r²SCAN predicts that Al3AuBa2Ga4 (space group P-4m2) has a first-neighbor distance r(Au–Ga) of 2.67 Å, a first-neighbor distance r(Ga–Al) of 2.67 Å and a first-neighbor distance r(Ba–Al) of 3.47 Å.

r2SCAN+rVV10 gives C3H6O2 (space group Pnma) an enthalpy of formation of -0.46 eV atom⁻¹.